At the HSE06 on r²SCAN geometries level, an H atom (neighbours Ga at 1.54 Å (which has 3 O); nearest O at 2.31 and 2.63 Å) at an O vacancy with one H 2.0 Å away (charge -1; as H on metal; the missing O was bonded to 1 In and 2 Ga; the metals nearest to the vacant site are Ga at 1.5 Å, In at 1.6 Å, Ga at 2.3 Å, Ga at 3.3 Å and Zn at 3.6 Å) in amorphous mixed oxide of indium, gallium and zinc in the atomic proportions 1:4:1 (remark: such values missed their lab check, which had only other elements; a learned potential made the glass; metals trap two of the electrons, and in HSE06 such forms are almost never as stable as charge +1) shows a ²H quadrupolar coupling constant (C_Q) of 0.079 MHz and an asymmetry η_Q of the quadrupole coupling tensor of 0.09.